Computed values

[PBEsol] MnP-type IrSi in Pnma, (100) surface, 5.6 Å film: DOS within ~0.2 eV of EF = 0.843 states/eV per atom
[rev-vdW-DF2] AgAl in P3m1: DOS within ~0.4 eV of EF = 0.324 states/eV per atom